{"compound": "clean β-Si₃N₄(0001) surface", "system": "C atom (bonded to N and 3 C) of intact adsorbed Ta(NtBu)(NEt2)3, coverage 0.67 per nm²", "method": "r²SCAN ΔSCF on r²SCAN+rVV10 geometries", "remark": "not checked against measurements; the surface is metastable, as it has a lower form", "core-level C 1s binding-energy shift (relative to C bonded to N and 3 C in gaseous Ta(NtBu)(NEt2)3) [eV]": 1.04, "initial-state part of the C 1s shift (relative to C bonded to N and 3 C in gaseous Ta(NtBu)(NEt2)3) [eV]": 1.89, "final-state (screening) part of the C 1s shift (relative to C bonded to N and 3 C in gaseous Ta(NtBu)(NEt2)3) [eV]": -0.85}
{"compound": "amorphous form of Ga₂O₃", "system": "Ga atom (bonded to 4 O; to 5 O without the defect; 2.88 Å from the defect) at an O vacancy holding two H (charge +2; as one H on metal and a hydroxyl; the missing O was bonded to 3 Ga; nearest metals Ga at 1.7 Å, Ga at 2.1 Å, Ga at 2.9 Å, Ga at 3.3 Å and Ga at 3.4 Å)", "method": "r2SCAN meta-GGA", "remark": "such values missed their lab check; a learned potential made the glass; the sign means little, as η is near 1", "⁷¹Ga QCC (C_Q) [MHz]": 28.1, "η_Q": 0.93}
{"compound": "BAs:S (F-43m, N_S = 5.7×10²⁰ cm⁻³, 1.56% of As sites)", "system": "periodic array of neutral dopants, at the undoped r2SCAN lattice, no spin-orbit coupling", "method": "TASK on r²SCAN geometries", "remark": "not checked against measurements", "number of free electrons per dopant atom": 1}
{"compound": "hydroxylated m-ZrO₂(-111) slab with 4.5 bridge-bonded OH per nm² of surface", "system": "surface Zr atom (bonded to 6 O, and to C of the adsorbate; 1.2 Å below the adsorbate-free surface's top heavy atom) beside intact adsorbed MgCp2, coverage 0.75 per nm²", "method": "r²SCAN on r²SCAN+rVV10 geometries", "remark": "partly dissociated, with a bond stretched by over 18%; a bond of the surface opens; less sure, as electrons probably drifted into a level that the hole pulls down", "Bader charge of Zr with the core hole (hole charge included) [e]": 2.60}